DFT results

zinc-doped Hf0.5Zr0.5O2 in the polar Pca2_1 phase, Zn on 3.12% of cation sites with compensating V_O on 1.56% of O sites, uniform switching with polar-spacer interchange, (111) film, ε_biax = -2%, one quasirandom Zr16Hf15ZnO63 cell; HSE06 on r2SCAN+rVV10 geometries (remark: not checked against measurements); polarization reversal barrier 38.8 meV per formula unit
wurtzite AlN [No. 186], Zr–Ti defect pair (ZrAl–TiAl), charge -1, spin 1/2, about Cs symmetry, nucleus: Ti with 4 N at 2.01 to 2.09 Å, part of the defect, 2.66 Å from the atom with the most spin; HSE06 hybrid DFT (remark: transition-metal guests' couplings missed their lab check; the ground state is unsure); isotropic hyperfine parameter a for ⁴⁷Ti -8.11 MHz; ⁴⁷Ti anisotropic hyperfine coupling b (A∥ = a + 2b) -7.21 MHz
non-crystalline In-Ga oxide of metal composition In:Ga = 1:1, In atom (bonded to 5 O; 3.71 Å from the defect) at interstitial H (charge -1; as a hydroxyl; nearest metals Ga at 2.4 Å, In at 2.7 Å, In at 2.8 Å, Ga at 3.0 Å and Ga at 3.1 Å); r2SCAN meta-GGA (remark: not checked against measurements; a learned potential made the glass; it may ionize in a larger cell; metals trap two of the electrons, and in HSE06 such forms are almost never as stable as charge +1; without the cell's charged background, about 0.2 eV higher per unit of positive charge; with the core hole its sign may differ); initial-state In 1s core-level binding energy shift relative to the In average in the defect-free film -0.21 eV; In 1s binding energy shift without final-state effects, relative to the same atom in the absence of the defect 0.20 eV
Cu/o-ZrO2/Cu stack in short circuit ((001)-oriented Pca2_1 film, (111)-oriented metal), 8 cation layers thick, fcc Cu strained to match the film, abrupt interfaces, single domain, polarization referenced to cubic fluorite; LDA on r2SCAN+rVV10 geometries (remark: the same calculation in HSE06 missed its lab check); Φn (P pointing toward the interface) 2.18 eV; p-type SBH (polarization into the interface) 1.63 eV